Calculated properties

Al$_{11}$Lu$_5$Cs$_{16}$O$_{32}$ (P1) by DFT-HSE06 → net moment 0.0 μB/atom
h-tungstic oxide (P6/mmm) by DFT-PBE → net moment 0.0 μB/atom
Zn$_{12}$Ag$_3$IrRh$_8$ (I4/mmm) by DFT-r2SCAN → net moment 0.0 μB/atom
defect chalcopyrite cobalt thiogallate by DFT-r2SCAN → net moment 0.0 μB/atom
CaFe6Ga6 (Immm) by DFT-r2SCAN (remark: the magnetic order is undecided) → net moment 0.0 μB/atom
SmCd3 (Fm-3m) by DFT-r2SCAN (remark: 4f moments left out) → net moment 0.0 μB/atom
silylpotassium (Pnma) by r2SCAN+rVV10 → net moment 0.0 μB/atom
BaSF (C2/m) by DFT-r2SCAN → net moment 0.0 μB/atom
Ba2SbCl (R-3m) by r2SCAN+rVV10 → net moment 0.0 μB/atom
SBr$_4$POCl (P2$_1$/m) by r2SCAN+D4 → net moment 0.0 μB/atom
BePO$_3$F (P2$_1$) by r2SCAN+rVV10 → net moment 0.0 μB/atom
caustic soda (P2$_1$2$_1$2$_1$) by DFT-PBE → net moment 0.0 μB/atom
Sr2ReO5 (C2/m) by DFT-r2SCAN (remark: the magnetic order is undecided) → net moment 0.0 μB/atom
Co3F10 (P-1) by r2SCAN+U → net moment 0.1 μB/atom
RhFe$_7$N (I$\bar{4}$m2) by DFT-r2SCAN → net moment 2.3 μB/atom
CrBe$_2$F$_7$ (R$\bar{3}$) by r2SCAN+U → net moment 0.3 μB/atom